At the DFT (r2SCAN) level, the recoil ejection of N from the surface of rearranged form of bare β-Si3N4(0001) (primary knock-on atom N in the topmost position, 2 N–Si bonds to the slab, directed along the normal toward vacuum, 1.50 nm² cell, 0 K) shows a mean length of its N-Si bonds to the surface (before the kick) of 1.65 Å, a q_Bader of the kicked N (before the kick) of -2.13 e and a mean partial charge from Bader analysis on the silicon attached to it before momentum transfer of 2.95 e.